crystal & case & functional & remark & Y 3d5/2 binding energy shift relative to the substrate peak [eV] & initial-state Y 3d5/2 chemical shift referenced to the substrate signal [eV] & screening component of the substrate-referenced yttrium 3d5/2 binding-energy shift [eV] \\
\hline
fluorinated (111) face of bixbyite-structured Y$_2$O$_3$ carrying 3.1 bridging fluorine atoms per square nanometer & surface Y atom (bonded to 5 O and F, and to O of the adsorbate; 1.2 Å below the adsorbate-free surface's top heavy atom) beside reacted MoO2Cl2 (split into ClMoO2 (on O and Y) and Cl (on Y)), surface concentration Γ = 0.52 nm⁻² & r2SCAN ΔSCF on r2SCAN+rVV10 geometries & its lab check passed, but had no case like this; other products may be lower; less sure for a transition metal in a compound & 0.73 & 0.69 & 0.04 \\